Simulation summary

compound, space group, system, method, density of states within about 0.4 eV of the Fermi level [states/eV per atom]
Ca2SnBiO6, R3, "neutral antisite Bi on the Ca sublattice (site 2 of 2), calculated in a cell of 30 atoms", r2SCAN+SOC, 0.091
HfAg3S4, P-43m, "substitutional Sc impurity at the Hf site, substituted fraction x = 1/4", hybrid DFT (HSE06), 0.643